Calculated properties

Crystal & Symmetry & Case & Method & Remark & Result \\
\hline
additional O atom in a-Cu$_{50}$Ta$_{50}$ & - & in one cell, at the highest saddle of the easiest endless path, with nearby atoms Ta 1.98, Cu 2.02, Ta 2.06, Ta 2.18, Ta 2.46 Å away, without zero-point energy & r²SCAN & not checked against measurements; the glass itself settled at a site, which makes this unsure; a most stable site has a host atom moved to another place, and a lower one may have been missed; for H in metallic glasses such barriers are mostly above the measured ones; a learned potential made the glass & activation barrier for diffusion 2.24 eV \\
HfZrO4 & P-1 & interstitial Cr, an ordered alloy & r²SCAN with HSE06 band edges & a lower state may be missing; a charge may not be stable; the carriers may be the host's own; a further charge may be stable & minimum stable charge state -3 e \\
[CrO$_{2}$(OH)$_{2}$](aq) + C$_{4}$H$_{6}$O$_{6}$(aq) = [CrO$_{2}$(C$_{4}$H$_{5}$O$_{6}$)(OH)](aq) + H$_{2}$O & - & ligand, in any protonation state: L-tartrate & DLPNO-CCSD(T)/CBS//B3LYP-D4 plus ωB97M-V/SMD solvation with no outer waters & not checked against measurements, and ωB97M-V/SMD's mean absolute error on binding constants is 9.3 log units; a large T1 diagnostic & base-10 logarithm of the equilibrium constant at 25 °C -0.6 \\
CSi & #186 & 6H, uniaxial tensile stress along [10$\bar{1}$0] & r²SCAN & - & elastic strain energy per atom under a tensile strain of 1% 1.6 meV/atom; elastic strain energy per atom under a tensile strain of 2.5% 9.7 meV/atom; elastic strain energy per atom under a tensile strain of 5% 37.8 meV/atom; elastic strain energy per atom under a tensile strain of 7.5% 82.3 meV/atom; elastic strain energy per atom under a tensile strain of 10% 140.8 meV/atom; elastic strain energy per atom under a tensile strain of 12.5% 210.7 meV/atom \\
substitutional Ge on an Ga site near the amorphous Al$_{2}$O$_{3}$/amorphous InGa$_{3}$Zn$_{2}$O$_{8}$ interface & - & interface 1, depth 0.6 Å into a-InGa$_{3}$Zn$_{2}$O$_{8}$, 4 oxygen neighbors & HSE & one site in one model & M$_{tot}$ (spin) for charge state 0 1 μB; nearest-neighbor distance of the Ge atom, to O, charge state 0 1.844 Å; IAO partial charge on Ge (charge state 0) 1.20 e; peak single-atom spin from Hirshfeld population analysis, on Ge, in the 0 charge state 0.42 μB \\
gas-phase ion-pair formation e⁻ + MoCl2(PMe3) → MoCl2⁻ + PMe3⁺ + e⁻ & - & - & CCSD(T)//ωB97X-D3(BJ) & not checked against measurements & E$_{th}$ (thermochemical, 0 K) 7.20 eV \\
hydrogenated amorphous silicon, with 10% H (modelled as H12Si108) & - & reaction Si-H + H2S → Si-SH + H2 of one molecule with one Si-H bond, at one 1.49 Å bond picked as typical, with the attacked Si bonded to 2 H and 2 Si, and the leaving H to 1 Si, in the product & r²SCAN+rVV10 & a learned potential made the glass & attacked-Si Bader charge 1.29 e; Bader charge on the S atom of the molecule -0.63 e \\
SiH$_{2}$(SiH$_{3}$)-H + CH3COOOH + HF reaction in water oxidizing the Si-H bond (silicon cluster model) & - & +3 explicit H2O, [etchant] = 1 mol/L, preassociated, alternative to the lowest path, stepwise oxidation & ωB97M-V/SMD//B3LYP-D4 & this method missed its lab check & Gibbs free energy barrier at 25 °C (largest rise from the reactants or any preceding minimum) 141.7 kJ/mol \\
a-InGaO (In:Ga = 1:5) & - & O atom (bonded to 3 Ga; 2.67 Å from the defect) at an O vacancy holding one H (charge +1; as H on metal; the missing O was bonded to 3 Ga; nearest metals Ga at 1.5 Å, Ga at 1.9 Å, Ga at 3.4 Å, Ga at 3.6 Å and Ga at 3.6 Å) & r²SCAN & such values missed their lab check; a learned potential made the glass; includes a lasting rearrangement of the glass & ¹⁷O quadrupolar coupling constant C_Q 5.12 MHz; quadrupolar asymmetry parameter η$_{Q}$ 0.23 \\
reaction Al(CH3CH(CH2)CH3)* + H* → Al* + CH3CH(CH3)CH3* on Al-terminated D023-ZrAl3(110) & - & - & optB88-vdW//rev-vdW-DF2 & this method puts whole depositions too far uphill & Δ$_{r}$E for separately adsorbed species -0.15 eV \\
TiSi2 & Fddd & Sc migration by the vacancy mechanism, on Ti's site, paired with a vacancy of Ti, axes a < b < c & r²SCAN & this method missed its lab check; an upper bound & extrinsic diffusion activation energy (fixed vacancy concentration) 3.83 eV \\
α-cristobalite SiO2(101) with 4.9 single silanols per nm² & - & band of the O-H stretch of weakly hydrogen-bonded OH bonded to Si (one mode per cell) at the reacting site before the step O-Ru(EtCp)* + N2H4 → O-Ru(NHNH2)* + EtCpH (earlier: Ru(EtCp)(dmpd) binds at O-H and loses dmpd as Hdmpd; dmpd = 2,4-dimethylpentadienyl), 1.6 nm² cell & r²SCAN+rVV10 & such values missed their lab check in r2SCAN+rVV10; rough for a hydrogen-bonded group & Morse-corrected vibrational frequency 3485 cm-1 \\